DFT results

monoclinic FeCo2NiB2 in Cm, #8, (001) biaxial strain, ε = +2% / DFT-PBEsol / net magnetization 0.69 Bohr magnetons per atom
hexagonal W2TaReS8 in P-6m2, #187 / HSE03 / net magnetization 0.02 Bohr magnetons per atom